Pb₂OS (space group No. 15) by r2SCAN+rVV10 -> density 8.54 g/cm³, energy above competing phases 40 meV/atom, cohesive energy 3.96 eV/atom
Cs₂PdCl₄ (cesium palladium chloride) (space group No. 139), compare: mixture by BEEF-vdW (remark: relaxed again to a volume 12% larger than its try's) -> formation energy in BEEF-vdW -1.556 eV per atom, spread of the formation energy over BEEF-vdW's ensemble 0.136 eV per atom, spread of the energy above the mixture of its competing phases 64 meV per atom, share of the ensemble in which it lies below the mixture of its competing phases 86 %
LiPd₂CuH₂ (lithium palladium copper hydride) (space group No. 65) by r2SCAN+rVV10 -> net magnetic moment 0.00 μB/atom
TmZrSb (thulium zirconium antimonide) (space group No. 139) by r²SCAN -> density 8.57 g/cm³, energy above competing phases -16 meV/atom, states at Fermi level 0.92 per eV per atom
In₂TeSe₄ (space group No. 87) by the study of doping limits (r2SCAN+rVV10, against HSE06's band edges) -> n-type doping limit below the conduction-band bottom 0.38 eV, p-type doping limit above the valence-band top 0.64 eV
silver (100) with two NiO layers plus a top NiO layer under 2% tension by r2SCAN -> work function 3.82 eV, ordering energy 117 meV, film's stress 10.1 N/m, work of separation 0.982 J/m²
ZrGeSb (space group No. 139) by r2SCAN+rVV10 -> density 7.54 g/cm³, energy above competing phases 35 meV/atom, cohesive energy 4.93 eV/atom, states at Fermi level 0.38 per eV per atom
Ca in AlN by HSE06 level and multiphonon plus radiative capture, with detailed balance -> DLTS peak temperature 607 K